DFT results

isolated slab with 6 metal-atom layers built from bulk P21/c ZrO$_{2}$ in the ($\bar{1}$11) orientation, 2 H$_{2}$O on each face, 2 Al_Zr + 1 V_O per 44 Å² cell, dopants in the surface cation layer by r2SCAN+rVV10 (remark: not checked against measurements; includes a lasting rearrangement of the host) -> solution energy (taking up corundum and giving off monoclinic ZrO2) 0.438 eV per Al
suspended 6-cation-layer-thick TiO$_{2}$ membrane cut parallel to the (101) plane of anatase (I41/amd), 2×1 cell, bare faces, 2 aluminum in place of titanium and 1 oxygen vacancy per 39 Å² cell, dopants in the first cation layer from the surface by PBEsol on r2SCAN+rVV10 geometries (remark: not checked against measurements) -> solution energy (taking up corundum and giving off rutile TiO2) 0.801 eV per Al, change on doping in the vacuum-level step (face near the dopants minus far face) -0.48 eV